## double perovskite Sr2CoNbO6 (Fm-3m, No. 225)
PET-OMAD-S (machine-learned potential) results
longitudinal acoustic velocity (polycrystalline average): 7.228 km/s
polycrystalline transverse sound velocity: 4.127 km/s
Debye temperature Θ_D from the average sound velocity: 605.0 K